When a pair made of the H interstitial and the H interstitial (H<sub>i</sub>–H<sub>i</sub>) in zinc blende ZnS [F-43m] is calculated with hybrid DFT (HSE06), the E<sub>bind</sub> (H<sub>i</sub> (q = +1) + H<sub>i</sub> (q = +1) -> (H<sub>i</sub>-H<sub>i</sub>) (q = +2), energy cost of separating the pair) is -0.41 eV and the E<sub>bind</sub> (H<sub>i</sub> (q = -1) + H<sub>i</sub> (q = +1) -> (H<sub>i</sub>-H<sub>i</sub>) (q = 0), energy cost of separating the pair) is 2.63 eV.

We ran DFT (r2SCAN) on a dilute Al solute in LaIrIn2 [Cmcm] (remark: it replaces In) and found that its ΔH<sub>sol</sub> at saturation is 0.66 eV and its ΔV on adding the solute is -5.2 Å³ per solute atom.

We ran hybrid DFT (HSE06) on scheelite-type MoCaO<sub>4</sub>(101) surface (outermost layer O, subsurface O, Mo and O, from the bulk band edges) and found that its E<sub>vac</sub> − E<sub>VBM</sub> is 10.1 eV.

We ran r2SCAN+U on NiSnS<sub>2</sub>O<sub>8</sub>(001) surface [C2/m] (outermost layer half a plane of Sn, subsurface O) and found that its vertical relaxation of surface tin (negative towards the centre of the slab) is -0.44 angstrom.

When a pair made of a substitutional Sn atom and a substitutional Sn atom (Sn<sub>Si</sub>–Sn<sub>Si</sub>) in diamond cubic Si [Fd-3m] is calculated with DFT (r2SCAN), the lowest obtained energy ΔE<sub>min</sub> at 3.85 Å defect spacing and charge 0, measured from the closest-pair configuration is -0.05 eV, the lowest obtained energy ΔE<sub>min</sub> at 4.52 Å defect spacing and charge 0, measured from the closest-pair configuration is -0.11 eV and the lowest obtained energy ΔE<sub>min</sub> at 5.45 Å defect spacing and charge 0, measured from the closest-pair configuration is -0.09 eV.

We ran DFT (r2SCAN) on YbSr<sub>2</sub>SbO<sub>6</sub>(010) surface [P2<sub>1</sub>/c] (outermost layer O, subsurface O and SrO) and found that its γ<sub>surf</sub> is 1.4 J/m2.

We ran r2SCAN+rVV10 with HSE06 band edges on a native Be interstitial (Be<sub>i</sub>) in BeCd<sub>3</sub>Te<sub>4</sub> [I-42m] (at the chemical potential limit most favorable to the defect) (remark: further charges may be stable) and found that its E<sub>form</sub> at the VBM (q = +2) is 0.06 eV, its E<sub>form</sub> at the VBM (q = +1) is 1.70 eV and its E<sub>form</sub> at the VBM (q = 0) is 3.19 eV.

When a vacant S site (Va<sub>S</sub>) in ScCuS<sub>2</sub> [P3m1] (1c position, (x, y, z) = (2/3, 1/3, 0.14)) is calculated with hybrid DFT (HSE06) (remark: further charges may be stable), the (2+/0) thermodynamic transition level above the valence band edge is 0.65 eV and the (2+/0) thermodynamic transition level below the conduction band edge is 1.24 eV.

We ran DFT (r2SCAN) on orthorhombic WP<sub>2</sub>(100) surface (outermost layer WP<sub>2</sub>, subsurface WP<sub>2</sub>) and found that its vacuum work function is 4.8 eV.

We ran DFT (r2SCAN) on monoclinic LaPO<sub>4</sub>(001) surface (outermost layer O, subsurface 2 O, from the bulk band edges) and found that its EA is 2.3 eV.

When AlBa<sub>2</sub> [C2/m] is calculated with r2SCAN+rVV10, the mean atomic volume is 47 A^3/atom.

We ran DFT (r2SCAN) on Heusler MnRh<sub>2</sub>Ge(111) surface [Fm-3m] (outermost layer half a plane of Mn, subsurface Rh) and found that its m<sub>loc</sub> of the uppermost Mn sites is 4.19 μB and its m<sub>loc</sub> of the uppermost Rh sites is 0.15 μB.